Simulation summary

crystal & case & functional & In kinetic energy perpendicular to the surface at 11.42 fs [eV] & In kinetic energy perpendicular to the surface at 22.16 fs [eV] & In kinetic energy perpendicular to the surface at 33.76 fs [eV] & In kinetic energy perpendicular to the surface at 46.1 fs [eV] & In kinetic energy perpendicular to the surface at 59.28 fs [eV] & In kinetic energy perpendicular to the surface at 73.63 fs [eV] \\
\hline
bare bixbyite In2O3(111) & recoil ejection of In from the surface, single trajectory, 17.47 eV given to the In 0.87 Å lower than the top atom of the slab (5 In-O bonds to the surface), directed 25° off the outward normal along a random unobstructed azimuth, 1.78 nm² lateral cell, 0 K & r²SCAN molecular dynamics & 13.33 & 11.88 & 10.39 & 9.19 & 7.63 & 6.27 \\